Calculations on Zr4I4BrCl3 in P1 with HSE06+D3(BJ) yield a computed band gap of 0.75 eV. Calculations on hexagonal Mg2NiSi(10-10) in P63/mmc (3.5 Å film) with HSE06 yield a work function of 2.58 eV.